At the r²SCAN+rVV10 level, Si3H8 adsorbed on Si(110) at 1 ML H coverage (one H on every top-layer Si) (1.25 nm² cell) shows a d<sub>min</sub>(Si_molecule–H_surface) of 3.01 angstrom.